Simulation summary

Calculations on FrLuTe$_2$ (P6$_3$/mmc, hexagonal) with HSE06 yield a V/N of 39.3 Å³ per atom.